First-principles data

ordered AlSb0.5As0.5 (P-4m2), Sn substitutional on As, ordered alloy
functional: DD-RSH-CAM
remark: this method missed its lab check
lowest stable charge: -1 e

ordered Mg0.125Zn0.875Se (F-43m), P at an interstitial site, ordered alloy
functional: HSE06 hybrid DFT
remark: a lower state may be missing; a further charge may be stable; this method missed its lab check
lowest stable charge: -1 e

zircon-type ZrSiO4, B substitutional on Si
functional: DD-RSH-CAM
remark: a further charge may be stable; this method missed its lab check
lowest stable charge: -1 e

cristobalite-like GeSe2 (I-42d), Cr substitutional on Ge
functional: r2SCAN+rVV10 with HSE06 band edges
remark: a charge may not be stable; this method missed its lab check
lowest stable charge: -3 e